Calculated properties

- amorphous InGaZnO<sub>4</sub> with a low mass density of 5.24 g cm⁻³, O atom (neighbours Zn at 1.97 Å (which has 5 O), In at 2.06 Å (5 O), In at 2.06 Å (5 O)), defect-free, quenched sample 2, 1 eV broadening, energy scale calibrated to ZnO's measured peak: LAK with a full core hole on r²SCAN geometries (remark: such values missed their lab check; a learned potential made the glass) photon energy at which the O K-edge absorption cross section first reaches 0.25 Mb 531.07 eV, O K-edge XAS centroid (528–548 eV) 538.31 eV, 1st peak energy in O K-XANES (of 3 peaks) 533.5 eV, hν at the 2nd of 3 O K-edge absorption maxima 540.4 eV, photon energy at the 3rd of 3 O K-edge absorption maxima 545.3 eV